Simulation summary

formula  symmetry  method  result
CsTlTiO3  P21/m, monoclinic  HSEsol  mean atomic volume 19.6 A^3/atom
cubic perovskite LiSrF3  -  r2SCAN0  calculated minimum direct energy gap 10.85 eV; density 4.62 g cm⁻³; energy above the convex hull of competing phases 43 meV atom⁻¹
Zn3FeInO6  R3m, rhombohedral  r2SCAN+U  maximum on-site magnetic moment 3.78 Bohr magnetons; magnetic polarization J 0.00 T; energy of the lowest non-ferromagnetic order relative to the ferromagnetic state -223 meV per magnetic atom
Cs3Tl3SnBi2  Pmn21  GGA-PBE  calculated minimum direct energy gap 0.80 eV